Q: What does PBE give for tetragonal lanthanum gadolinium vanadium oxide (LaGdV2O6) [No. 123] (remark: not the ground state; doubtful)?
A: The density of states within about 0.2 eV of the Fermi level is 0.849 states/eV per atom, the spin polarisation near the Fermi level is 0.11 % and the largest spin moment on one atom is 6.678 μB.